First-principles data

At the ωB97X-D3(BJ) level, the reactant complex of the gas-phase reaction MoH2Cp2 + Si(OCH3)(OSiH3)3 → MoH2(CH3O)Cp + Si(OSiH3)3(cyclo[CHCHCHCHCH]) (singlet; second reactant: a molecular model of a methoxy group; surface modeled: silica) shows a r(Mo–C) of the scissile bond of 2.23 Å, a molybdenum-carbon bond order from Mayer analysis for the bond that the reaction breaks of 2.48, a r(Si–O) of the scissile bond of 1.63 Å, a silicon-oxygen bond order from Mayer analysis for the bond that the reaction breaks of 1.20, a Mo-O bond distance (bond that forms during the reaction) of 4.24 Å and a Mayer bond order for the molybdenum–oxygen bond established in the course of the reaction of 0.00.